formula & space group & case & experimental value & method & result \\
\hline
orthorhombic Zn3Al2Sb2Te3 & Imm2 & - & - & r²SCAN with spin-orbit coupling & VBM spin splitting (r2SCAN) 1 meV; r2SCAN Rashba coefficient αR at the valence band maximum 0.07 eV Å; fraction of the valence-band-edge spin texture along a single axis (r2SCAN) 97 %; overall single-axis fraction of the VBM spin texture (r2SCAN) 97 %; conduction-band-edge spin splitting calculated with r²SCAN 0.000 meV \\
triclinic Fe3Al2Si3 & P-1 & - & - & r²SCAN & density ρ 5.31 g/cm3; decomposition energy ΔEd (compound minus competing phases) -22 meV atom⁻¹; cohesive energy Ec 4.69 eV per atom \\
ThMn2GaGe & P4/nmm & - & - & r²SCAN & highest magnetic moment on any atom 3.66 μ_B; magnetization 0.00 T; Fermi-level spin polarization magnitude 0.0 %; energy change from FM to the most stable non-FM ordering -69 meV per magnetic atom \\
HfSeS & Pnma & - & - & PBE & volume per atom 28 Å^3/atom \\
hexagonal NbBeB & P-6m2 & - & - & PBE & density ρ 6.18 g/cm3; decomposition energy ΔEd (compound minus competing phases) -98 meV atom⁻¹; cohesive energy Ec 6.33 eV per atom; total DOS at the Fermi energy 0.09 per eV per atom \\
tetragonal BaSrSb & I4/mmm & - & - & r²SCAN+rVV10 & calculated electronic band gap 0.0 eV \\
orthorhombic BaSn & Cmcm & - & - & PBE & density ρ 5.28 g/cm3; decomposition energy ΔEd (compound minus competing phases) -53 meV atom⁻¹; cohesive energy Ec 3.24 eV per atom; total DOS at the Fermi energy 0.35 per eV per atom \\
tetragonal GdTaIr2Sb2 & I-42d & - & - & r²SCAN & density ρ 12.37 g/cm3; cohesive energy Ec 6.06 eV per atom \\
orthorhombic LiMnP & Fddd & - & - & r²SCAN+rVV10 & volume per atom 16 Å^3/atom \\
orthorhombic Cs2FeO(PO4) & Ama2 & - & - & PET-OMat, harmonic (on a structure that the potential relaxed and DFT didn't) & frequency of the softest zone-centre optic mode with a machine-learning interatomic potential (negative when imaginary) 9 cm⁻¹; MLIP highest zone-center phonon frequency without the non-analytical correction 1080 cm⁻¹; lowest phonon frequency at cell-doubling wavevectors from a machine-learning potential (negative if imaginary) -19 cm⁻¹; most negative phonon frequency (MLIP, 0 if no imaginary modes) -19 cm⁻¹; highest phonon frequency from a machine-learned interatomic potential 1111 cm⁻¹ \\
monoclinic CaFe2SiO6 & Cc & - & - & r²SCAN+U & highest magnetic moment on any atom 3.88 μ_B; magnetization 0.00 T; energy change from FM to the most stable non-FM ordering -207.5 meV per magnetic atom \\
tetragonal Cs2ZnSn & I4/m & - & - & r²SCAN & volume per atom 48 Å^3/atom \\
tetragonal LiBH4 (lithium tetrahydroborate) & I-4 & - & - & r²SCAN & volume per atom 8 Å^3/atom \\
rhombohedral lanthanum orthoferrite & R-3c & - & LaFeO3 (orthorhombic perovskite, Pnma): saturation moment per atom = 0.0088 μB (single crystal, in a saturating field, weak ferromagnetic moment of canted antiferromagnet, bulk) & r²SCAN+U+rVV10 & net magnetic moment μ 0.0 Bohr magnetons per atom \\
tetragonal CsTl4BrF4 & P4mm & - & - & HSE06 & calculated electronic band gap 3.2 eV \\
cubic Co3NiN & Pm-3m & - & - & r²SCAN & highest magnetic moment on any atom 1.61 μ_B; magnetization 1.31 T; Fermi-level spin polarization magnitude 81 %; energy change from FM to the most stable non-FM ordering 84 meV per magnetic atom \\
rhombohedral HfFeRu4Ge2 & R-3m & - & - & r²SCAN+rVV10 & highest magnetic moment on any atom 3.26 μ_B; magnetization 0.42 T; Fermi-level spin polarization magnitude 81 %; energy change from FM to the most stable non-FM ordering 33 meV per magnetic atom \\
RbCdSb & P-6m2 & - & - & HSEsol & volume per atom 37 Å^3/atom \\
MgSiF6 & R-3 & - & - & an optimally tuned hybrid (PBE-based) & offset of the lowest direct gap above the band gap, calculated with the optimally tuned hybrid 0.00 eV; tuned short-range Hartree–Fock exchange fraction 48.6 %; Wannier function spread (tuning orbital) 0.53 Å² \\
orthorhombic VW2CAs & Cmcm & - & - & r²SCAN & highest magnetic moment on any atom 0.88 μ_B; magnetization 0.00 T; Fermi-level spin polarization magnitude 0.0 %; energy change from FM to the most stable non-FM ordering -14 meV per magnetic atom \\
Te2Br & C2/m & - & Te2Br (phase not stated): formation enthalpy = -48.22 kJ/mol (298.15 K, e.m.f.) & rev-vdW-DF2 & E_form -0.1 eV per atom \\
tetragonal Mn3FeH & P4/mmm & - & - & r²SCAN & net magnetic moment μ 1.2 Bohr magnetons per atom \\
hexagonal SrFeAsO & P6_3mc & - & - & a learned potential, on a structure that the potential relaxed and DFT didn't & volume of the MLFF-optimized structure without DFT optimization 20.13 Å^3/atom; energy of formation ΔEf from a machine-learned interatomic potential at the geometry optimized with that potential rather than DFT -1.483 eV per atom; MLIP energy above competing phases (MLIP-relaxed structure, no DFT relaxation) 164 meV atom⁻¹ \\
A-site-ordered perovskite BaLaCo2O6 & P4/mmm & - & - & r²SCAN & density ρ 7.02 g/cm3; cohesive energy Ec 5.47 eV per atom; total DOS at the Fermi energy 0.39 per eV per atom \\
Ca2Be3SiAs2 & P63/mmc & - & - & r²SCAN & incompressibility 71 GPa \\
CsCl-type CsI & Pm-3m & - & band gap = 6.1 eV (300 K, Tl-activated scintillator) & HSE06's gap, shifted by Allen-Heine-Cardona theory (PBEsol) and a learned potential's expansion (of a structure that only it relaxed) & calculated Eg(300 K) 4.45 eV \\
orthorhombic Pb2(BF4)F3 & Fdd2 & - & - & PBE & density ρ 4.90 g/cm3; decomposition energy ΔEd (compound minus competing phases) 17 meV atom⁻¹; cohesive energy Ec 4.58 eV per atom \\
cubic Ag3VS4 & P-43m & - & - & r²SCAN+rVV10 & net magnetic moment μ 0.0 Bohr magnetons per atom \\
rhombohedral Rb2CuInI6 & R3 & - & - & HSE06 & calculated Eg (direct) 1.57 eV \\
hexagonal Cs4I2O9 & P-6m2 & non-spin-polarized & - & PBE & E_form -1.0 eV per atom \\
orthorhombic NaPd2InO6 & Cmcm & - & - & r²SCAN & E_form -1.0 eV per atom \\
NiWO4 & P21/c & - & - & r²SCAN+U & net magnetic moment μ 0.0 Bohr magnetons per atom \\